Our DFT code (r²SCAN) gives AlN with 9% GaN, doped with 10^15.2 cm⁻³ Mg and 10^16 cm⁻³ Si, grown at 1125 °C with anion share 1 and 10^0 bar of hydrogen, annealed at 1125 °C (remark: hydrogen from H2 or its compound with the anion, whichever gives it the lower chemical potential) an E_F(300 K) of 4.34 eV and an acceptor depth of 0.300 eV. VASP (PBEsol) predicts that lithium-doped ZnO with a dopant concentration of 10^20.4 cm⁻³, annealed at 800 °C after growth at 1300 °C, an anion share of 1 and a hydrogen partial pressure of 10^0 bar (remark: hydrogen from H2 or its compound with the anion, whichever gives it the lower chemical potential) has an E_F(300 K) of 0.0263 eV, an acceptor depth of 0.234 eV, a log10 of the compensating charge density in e/cm³ of 15.96, a log₁₀ solid solubility (cm⁻³) of 21.48 and a μ − μ_sat of -0.656 eV. Our DFT code (r²SCAN) predicts that a cubic GaN crystal with 10^16.2 magnesium atoms per cubic centimeter, grown at 1200 °C and anion share 1 in a hydrogen ambient of 10^−2 bar and subsequently heat-treated at 975 °C (remark: hydrogen from H2 or its compound with the anion, whichever gives it the lower chemical potential) has an E_F(300 K) of 0.227 eV and an acceptor depth of 0.127 eV. VASP (PBEsol with hybrid band edges) gives gallium-doped GeO2 with a dopant concentration of 10^15 cm⁻³, annealed at 430 °C after growth at 800 °C, an anion share of 1 and a hydrogen partial pressure of 10^−1 bar (remark: hydrogen from H2 or its compound with the anion, whichever gives it the lower chemical potential) an E_F(300 K) of 0.657 eV, an acceptor depth of 0.178 eV, a log10 of the compensating charge density in e/cm³ of 15, a log₁₀ solid solubility (cm⁻³) of 17.96 and a μ − μ_sat of -1.25 eV.